| compound | case | method | remark | result |
|---|---|---|---|---|
| entrance-channel complex of the gas-phase SiH2Cl2 + Al(C2H5)3 → SiHCl2CH2CH3 + AlH(C2H5)2 exchange reaction | singlet | r2SCAN-D4//ωB97X-D3(BJ) | not checked against measurements | enthalpy at 298 K relative to the separated reactants -24.6 kJ/mol |
| InGaZnO4 (amorphous) | Zn atom (with a share of the trapped electrons; neighbours O at 1.96, 2.03 and 2.05 Å; nearest metal In at 2.67 Å; 1.94 Å from the defect) at an O vacancy holding one H (charge -1; as H on metal; the missing O was bonded to 1 In, 1 Ga and 1 Zn; nearest metals In at 1.8 Å, Zn at 1.9 Å, Ga at 2.1 Å, In at 2.7 Å and In at 3.5 Å) | HSE06 ΔSCF on r2SCAN geometries | not checked against measurements; a learned potential made the glass; it may ionize in a larger cell; metals trap two of the electrons, and in HSE06 such forms are almost never as stable as charge +1; without the cell's charged background, about 0.2 eV higher per unit of positive charge | core-level Zn 2p binding-energy shift (relative to its element's mean in the defect-free film) -0.34 eV |
| cleavage of the Y–O bond of Y(OH)2(H2O)–OSi(OH)3, a molecular model of yttrium silicate, by HF together with H3O⁺ in water | 3 further explicit waters, etchant at 1 mol/L, its parts already together, a path on which the metal first binds the new group | LC-ωPBE-D3(BJ)/SMD//B3LYP-D4 | this method missed its lab check; includes the metal's uptake of water; the metal may hold too few waters; forms with a further bridge, which can be much lower, were left out | Gibbs energy of the reactant complex relative to the separated reactants (25 °C) -136.7 kJ/mol; Gibbs energy of the first transition state relative to the separated reactants (Y-F forms, 25 °C) -123.6 kJ/mol; Gibbs energy of the first intermediate relative to the separated reactants (with the bond whole and a new group other than water on the metal, 25 °C) -169.7 kJ/mol; Gibbs energy of the second intermediate relative to the separated reactants (with the bond whole and a new group other than water on the metal, 25 °C) -127.6 kJ/mol; Gibbs energy of the product complex relative to the separated reactants (25 °C) -131.7 kJ/mol |
| a-In–Ga–Zn–O with cation ratio In:Ga:Zn = 2:2:1 | In atom (bonded to 5 O; 2.98 Å from the defect) at interstitial H (charge -1; as H on metal; nearest metals Ga at 1.5 Å, Ga at 2.5 Å, In at 2.6 Å, In at 3.0 Å and In at 3.1 Å) | r2SCAN | not checked against measurements; a learned potential made the glass; usually not the lowest form at this charge; includes a lasting rearrangement of the glass; without the cell's charged background, about 0.2 eV higher per unit of positive charge; with the core hole its sign may differ | initial-state In 1s binding-energy shift (relative to its element's mean in the defect-free film) 0.23 eV; initial-state In 1s binding-energy shift (relative to the same atom without the defect) -0.01 eV |